DFT results

Ag2SiAs2 (space group I-42d, No. 122), hydrogen interstitial by the study of a defect (r2SCAN+rVV10, against HSE06's band edges) → defect's formation energy in mid-gap, under the growth that favours it 1.71 eV
Li13InNb14O28 (space group R3, No. 146), hydrogen interstitial by the study of a defect (r2SCAN, against HSE06's band edges) → defect's formation energy in mid-gap, under the growth that favours it 1.83 eV
Cs2(N3)I (space group P4/mbm), C on N's site by the study of a defect (r2SCAN+rVV10, against HSE06's band edges) → defect's formation energy in mid-gap, under the growth that favours it 1.61 eV
3R delafossite YCuO2, substitutional strontium on the yttrium site by the study of a defect (r2SCAN, against HSE06's band edges, with one trapped carrier's self-interaction removed) → defect's formation energy in mid-gap, under the growth that favours it -0.36 eV
chalcopyrite magnesium silicon arsenide, substitutional lithium on the magnesium site by the study of a defect (r2SCAN, against HSE06's band edges) → defect's formation energy in mid-gap, under the growth that favours it 0.34 eV
Ca2Mg2ThGe3O12 (space group I4_1/acd, No. 142), oxygen vacancy by the study of a defect (r2SCAN, against HSE06's band edges) → defect's formation energy in mid-gap, under the growth that favours it 1.18 eV
K5In4I9 (space group I4/mmm), interstitial H by the study of a defect (r2SCAN+rVV10, against HSE06's band edges, with one trapped carrier's self-interaction removed) → defect's formation energy in mid-gap, under the growth that favours it 1.55 eV
Sr2ZrGeO6 (space group R-3, No. 148), copper interstitial by the study of a defect (r2SCAN, against HSE06's band edges) → defect's formation energy in mid-gap, under the growth that favours it 4.25 eV, mid-gap cost of interstitial Cu from its element 4.25 eV